Calculated properties

At the PBE+D3(BJ) level, a two-dimensional crystal of PtS2 (P-3m1) (2 layers) shows a calculated smallest direct gap of 1.230 eV.

At the PBEsol level, a neutral Ti vacancy in ε-Ti2N (P42/mnm) (24-atom cell, N-rich) (remark: doubtful: it includes the strain energy of another functional's geometry) shows a defect formation energy of 1.90 eV.

According to optB88-vdW, a neutral platinum-on-selenium antisite defect in Pt2Se6Sn (R-3) (36-atom cell) has a density of states within about 0.4 eV of the Fermi level of 0.190 states/eV per atom.

At the PBE+D3(BJ) level, chlorine on the selenium site (site 5 of 5) in ordered NbS0.75Se1.25 (P3m1) (1 in 15) (remark: doubtful) shows a density of states within about 0.4 eV of the Fermi level of 0.680 states/eV per atom.

According to LDA, a two-dimensional crystal of AuSScSe (P3m1) (1 layer) (remark: doubtful: it includes the strain energy of another functional's geometry) has an energy of formation of -0.89 eV/atom.

At the PBEsol level, the (010) surface of Ta2WMo2 (Fmmm) (4.6 Å film) shows a density of states within about 0.2 eV of the Fermi level of 1.235 states/eV per atom.

At the r²SCAN+rVV10 level, a neutral titanium vacancy in C6HfSi3Ti2 (P31m) (36-atom cell) shows a calculated widest gap near the Fermi level of 0.411 eV and a calculated gap between filled and empty levels of 0.000 eV.

According to PBEsol, BCoFe (Fmmm) has a volume of 8.5 Å³/atom.

According to HSE06@PBE, a two-dimensional crystal of ordered Mg0.5Zn0.5Cl2 (C2/m) (2 layers) has an electron affinity of 2.97 eV.

According to LDA, a neutral Si vacancy in willemite-II Si3N4 (I-43d) (28-atom cell) has a net spin moment of the cell of 4 μB and a largest spin moment on one atom of 0.429 μB.

According to r2SCAN, monoclinic BaBiO3 (C2/m) has a lattice constant a of 10.65 Å, a lattice constant b of 6.156 Å, a lattice constant c of 6.214 Å, a density of 7.880 g/cm³, a mean distance to the nearest neighbour of 2.262 Å and a β of the conventional cell of 125.3 °. When it is measured, a = 4.354 Å (perovskite, pseudo-cubic cell parameter of monoclinic crystal, powder x-ray diffraction, on the paper's own axes). When BaBiO3 (orthorhombic) is measured, the density is 7.88 g/cm³.

At the PBEsol level, the (100) surface of Ga2AlBi3 (I-4m2) (9.0 Å film) shows an ionization energy of 4.19 eV.

At the SCC-DFTB (tight binding) level, the fcc Ag(1 1 1) surface (16.4 Å film) shows a density of states within about 0.2 eV of the Fermi level of 0.336 states/eV per atom.

According to r²SCAN+D3(BJ)-ATM, a neutral rubidium vacancy (next to 4 F and 2 H) in F2H2KRb3 (I4/mmm) (32-atom cell) (remark: doubtful: the moment doesn't fit the electron count, so bands are partly filled on this k-mesh) has a calculated widest gap near the Fermi level of 4.052 eV and a calculated gap between filled and empty levels of 0.000 eV.

According to r²SCAN+rVV10, lanthanum on the iron site in α-BiFeO3 (1 in 6) has a net spin moment of the cell of 5 μB and a largest spin moment on one atom of 4.034 μB.

At the LDA level, AgPbPt (Imma) shows a volume of 19.2 Å³/atom.

According to PBEsol, Tl3VSe4 (I-43m) has a volume of 28.0 Å³/atom.

At the PBE+D4 level, the (11-20) surface of wurtzite GaAs (P63mc) (8.0 Å film) shows an ionization energy of 5.03 eV. Experimentally, GaAs (F-43m) has an ionisation energy of 5.5 eV (photoemission threshold).

At the PBE+D3(BJ) level, the (001) surface of GeSiO4 (P21/c) (9.4 Å film) (remark: doubtful: it includes the strain energy of another functional's geometry) shows a surface energy of 1.86 J/m2.

At the PBEsol+U level, molybdenum on the vanadium site in CrO4V-III (16.7% Mo) shows a net spin moment of the cell of 19 μB and a largest spin moment on one atom of 3.032 μB.

At the PBE level, BrClCuLi (P3m1) (remark: doubtful: it includes the strain energy of another functional's geometry) shows an energy of formation of -1.01 eV/atom.

At the LDA level, the rock-salt CGe(0 0 1) surface (Fm-3m) (4.3 Å film) (remark: doubtful: it includes the strain energy of another functional's geometry) shows a surface energy of 1.11 J/m2.

According to mBJ, ordered Sn0.5Si0.5O2 (P2_1) has a mean electron mass of 0.85 m_e.

At the PBE+D3 level, F substituting for O (next to 2 Mg and 4 Zn) in MgZnO2 (Pmmn) (under -2% of biaxial strain in the (010) plane, 1 in 16) shows a calculated widest gap near the Fermi level of 2.426 eV and a calculated gap between filled and empty levels of 0.000 eV. Measurements on Mg0.5Zn0.5O (alloy) find a band gap of 4.5 eV (film, metastable solid solution).